Computed values

Compound, Theory, Result
"Al for Ge in plane 3 (site 4, with 1 Ti, 1 Ge and 3 Si as neighbours) at a contact of amorphous Ti0.33(Si,Ge)0.67 on Si0.5Ge0.5, sample 4", "HSE06 (VASP, unrelaxed)", segregation energy relative to the bulk -0.782 eV; electron barrier height shift 0.609 eV
"Sb substituting for Si in plane 3 (site 1, 4 Si neighbors) at the a-Ni0.50Si0.50/Si interface, sample 3", "a tunnelling model on HSE06 (VASP, unrelaxed)", log₁₀[ρ_c/(Ω cm²)] -9.35
"tin impurity in a cavity of the amorphous Ti0.50Si0.50 overlayer at its contact with the silicon substrate (site 1, neighbouring 4 Ti and 5 Si, sample 23)", "a tunnelling model on r²SCAN (our DFT code, on VASP's structure)", log₁₀[ρ_c/(Ω cm²)] -9.36
O on Ru(0001) exposed to 30 L O2 at 450 K, kinetic Monte Carlo on r²SCAN (VASP), Θ(O) 0.46 ML